## orthorhombic TeOBr₂ (space group Pca2₁, No. 29)
PBEsol results
theoretical lowest direct band-gap energy E_dir: 1.875 eV